Computed values

[rev-vdW-DF2] COH(ads) on Ru(0001): shortest C–Ru bond length between adsorbate and surface = 2.02 Å, adsorbate C–O bond length = 1.35 Å, adsorbate O–H bond length = 0.98 Å